First-principles data

[optB86b-vdW on r2SCAN geometries] titanium trialuminide (I4/mmm, #139), Zn diffusing by the vacancy mechanism, substitutional on the Al site, paired with V_Al (remark: not checked against measurements; the host rearranges differently round the pair and the lone vacancy): solute-vacancy binding energy (positive if they attract) = 0.20 eV